DFT results

| Compound | Space group | Method | E_form [eV/atom] |
|---|---|---|---|
| Sb3NS3 | P6_3/m, #176 | r2SCAN+rVV10 | -0.1 |
| SrZnCr2O8 | R-3, #148 | r²SCAN | -2.1 |
| ScNb3In2C2 | P3m1, #156 | r²SCAN | -0.6 |
| La2SbTe | Pmmn, #59 | r2SCAN+rVV10 | -1.7 |
| SrRhZnGa | R3m, #160 | r²SCAN | -0.5 |
| Co2CrGa | P4/mmm | r²SCAN | 0.0 |
| W2CoNiP4 | P-3m1, #164 | r²SCAN | -0.5 |
| ordered MgGa1.5Al1.5 | Pmmm, #47 | r²SCAN | 0.0 |
| VIr8 | I4/mmm, #139 | r²SCAN | -0.2 |
| BaZnSi | P6_3/mmc, #194 | r²SCAN | -0.5 |
| HfNiB4 | Pbam, #55 | r²SCAN | -0.6 |
| Co4NiRhIr2 | P4/mmm, #123 | r²SCAN | 0.0 |
| BaSrAgIn | Amm2, #38 | r²SCAN | -0.4 |
| Cs2ThI6 | Fm-3m, #225 | r2SCAN+rVV10 | -1.6 |
| Ni2Se3 | P-31c, #163 | r²SCAN | -0.3 |
| Sr2Y4Cu2Fe2O13 | C2/c, #15 | r2SCAN+U | -2.8 |